{"compound": "scandium impurity at the CSL Σ5 (210)[001] symmetric tilt boundary in fcc copper", "system": "A = 0.86 nm² per solute", "method": "DFT-PBEsol", "remark": "only its sign in r2SCAN was checked against measurements", "Rice-Wang change in work of separation per solute atom, solute left in its as-cleaved position (negative if embrittling) [eV]": 0.28}